LAK gives La on Hf's site in a stack of monoclinic HfO2(010) between TiN(001) electrodes with 7.5 more O per nm² (interface #1, 3.0 Å from the electrode's outermost atomic layer, in the monoclinic phase of HfO2, CN = 7 (O), 9.4×10¹³/cm²) (remark: one site in one model; includes another atom's leaving its site) a number of electrons the electrode gains from the defect, from Bader analysis of -0.65 and a Bader partial charge of La of 2.19 e.